{"compound": "La3InC", "space_group": "Pm-3m", "system": "r2SCAN structure", "method": "LAK + Boltzmann transport with a constant mean free path", "remark": "the same calculation in r2SCAN missed its lab check", "ordinary R_H at 295 K (low-field limit, negative if electron-like) [×10⁻¹⁰ m³/C]": 7.51}
{"compound": "monoclinic (P21/c) ZrO2 with Mg on 3.12% of the cation sites and compensating vacancies on 1.56% of the O sites", "system": "clamped to the polar phase's (111) plane at -1% biaxial strain, in its own lowest orientation, one quasi-random Zr31MgO63 cell", "method": "r²SCAN", "remark": "not checked against measurements; the monoclinic phase is strongly distorted", "mean static dielectric constant at fixed strain": 25.0, "static permittivity normal to the film at fixed strain, with its long axis at about 55° to the film's normal, its twofold axis at about 55° to the film's normal and the normal within its acute angle": 23.6, "average high-frequency dielectric constant ε_∞": 4.79, "lowest eigenvalue of the clamped static dielectric tensor": 17.4, "intermediate principal static dielectric constant at constant strain": 23.9, "highest principal static relative permittivity at constant strain": 33.7}
{"compound": "H-transfer step from adsorbed CH₃CH₂OH to the Rh(111) surface, CH₃CH₂OH* → CH₃CHOH* + H*", "method": "optB88-vdW//rev-vdW-DF2", "remark": "not checked against measurements", "reaction energy E_rxn, non-interacting separate adsorbates [eV]": -0.05}
{"compound": "otherwise Cl-covered Si(001)-2×1", "system": "reaction SiHCl(g) → SiHCl* (addition to dangling bonds; the Si atom bridges the two sites) at the two atoms of one dimer (bare Ge and bare Ge), 2.36 nm² cell", "method": "ωB97M-V//r2SCAN+rVV10", "remark": "not checked against measurements", "reaction energy ΔE, separated reactants → product [eV]": -2.68}
{"compound": "gas-phase reaction ZnH2 + H2O → ZnH(OH) + H2", "method": "ωB97M-V//PBE0-D3(BJ)", "remark": "not checked against measurements", "enthalpy change of the reaction at 298 K [kJ mol⁻¹]": -34.2, "Gibbs free energy change of the reaction at 298 K and 1 bar [kJ mol⁻¹]": -32, "Gibbs free energy change of the reaction at 500 K and 1 bar [kJ mol⁻¹]": -31, "Gibbs free energy change of the reaction at 700 K and 1 bar [kJ mol⁻¹]": -31}
{"compound": "reaction 1/2 [RhCl(PF3)2]2(g) + 3/2 Al(C2H5)3(g) → RhAl(s) + 1/2 Al(C2H5)Cl2(g) + 2 PF3(g) + 2 C2H4(g) + 2 C2H6(g)", "method": "rev-vdW-DF2", "remark": "this method missed its lab check, putting depositions too far uphill", "ΔE_elec of reaction [eV]": -1.94, "reaction Gibbs energy at 200 °C with all gaseous species at partial pressures of 1 bar [eV]": -5.12, "reaction Gibbs energy at 300 °C with all gaseous species at partial pressures of 1 bar [eV]": -5.73, "reaction Gibbs energy at 400 °C with all gaseous species at partial pressures of 1 bar [eV]": -6.33}
{"compound": "bixbyite In₂O₃", "system": "Oᵢ center, charge +1, spin 1/2, about C1 symmetry, nucleus: In with 5 O at 2.07 to 2.20 Å, 2.92 Å from the atom with the most spin", "method": "HSE06", "remark": "the isotropic part lacks core polarization", "smallest-magnitude principal value of the ¹¹⁵In hyperfine tensor [MHz]": -0.61, "indium-115 hyperfine tensor eigenvalue with the second-largest absolute value [MHz]": -5.57, "largest-magnitude principal component of the indium-115 hyperfine interaction [MHz]": -6.07}
{"compound": "amorphous Al₂O₃ with 7.2 OH/nm²", "system": "reaction [C6H13S]* + MoO2Cl2 → Cl* + [C6H13S]MoO2Cl at a full inhibitor layer of hexanethiol (bound by HexSH + OH* → C6H13S* + H2O; 4.5 per nm²), less one molecule per cell,, A = 1.11 nm², P = 10 Pa", "method": "transition-state theory on optB88-vdW//r2SCAN+rVV10", "remark": "not checked against measurements; from a constrained structure, not a true saddle; one patch of a glass that a learned potential made; the products lie above the transition state; the slab has a lower form; the top may be a constrained point on the way into the layer; with estimated vibrations", "activation energy for reaction out of the adsorbed state from the Arrhenius equation at 400 °C [eV]": 0.70, "log10 of the rate constant from the adsorbed state in s⁻¹ at 400 °C": 7.1, "log10 of the reactive uptake coefficient at 400 °C": -5.5}
{"compound": "the reaction NH2* → NH* + H* on Si-terminated PtSi(011) (axes b < a < c)", "method": "rev-vdW-DF2", "remark": "not checked against measurements; the surface itself rearranges", "reaction energy E_rxn, non-interacting separate adsorbates [eV]": 0.75}
{"compound": "zircon-type HfSiO₄", "system": "V_O-V_O complex, charge -1, spin 1/2, about C1 symmetry, nucleus: O with 1 Si at 1.70 Å and 2 Hf at 2.09 to 2.22 Å, 4.15 Å from the atom with the most spin", "method": "DD-PBE0 on HSE06 geometries", "remark": "this charge is never the stable one", "¹⁷O A_iso [MHz]": -16.7, "anisotropic ¹⁷O hyperfine coupling constant b (A∥ = a + 2b) [MHz]": -1.46, "C_Q(¹⁷O) [MHz]": -3.02, "net spin within the atom's Voronoi cell [electrons]": 0.012}
{"compound": "wurtzite ZnO with Be on 25% of the cation sites", "system": "stress-free, one quasi-random Zn36Be12O48 cell, single domain", "method": "r2SCAN+rVV10", "clamped-ion elastic stiffness C33 [GPa]": 351}
{"compound": "TaC", "space_group": "Fm-3m", "system": "randomly placed Si atoms on Ta sites, 12.0 per 100 lattice sites, or 24% of the Ta sites, atoms at rest, averaged over directions", "method": "r2SCAN + Kubo-Greenwood on PBEsol geometries", "remark": "not checked against measurements", "ρ_res [uOhm cm]": 92.6, "residual resistivity per unit defect concentration [μΩ cm per % of sites]": 7.7}